Simulation summary

crystal	space group	system	method	substitutional energy [eV]
Pt3In2	P63/mmc	Fe substituting for In (site 3 of 3), 1 in 16	r2SCAN	1.4